HSE06 predicts that the (11-20) surface of FrLuSe2 in R-3m (6.2 Å film) has an electron affinity of 2.05 eV.
r2SCAN+D3(BJ) gives a free-standing 2D crystal of monoclinic ScTaS4 in P2/m, no. 10 (number of layers: 2) an electron affinity of 5.98 eV.
GGA-PBEsol predicts that the (11-20) surface of SrSbAsO6 in P312 (5.1 Å film) has an electron affinity of 3.77 eV.
r2SCAN+D3(BJ) predicts that a free-standing 2D crystal of rhombohedral SbAt3 in R-3, no. 148 (number of layers: 3) has an electron affinity of 3.96 eV.